Computed values

## Al3GaSb3As in R3m, Pb substituting for Ga, 1 in 4
GGA-PBEsol results
substitution energy: 1.13 eV

## PtTe in R-3m, I substituting for Te, 1 in 26
optB86b-vdW results
remark: doubtful: it includes the strain energy of another functional's geometry
substitution energy: 0.13 eV

## Fe3Co3Ga2 in Pmmm
r²SCAN results
lattice constant a: 3.954 Å
lattice constant b: 3.998 Å
lattice constant c: 5.945 Å

## LiRuO3 in Pnma
GGA-PBEsol results
elastic Debye temperature: 643.8 K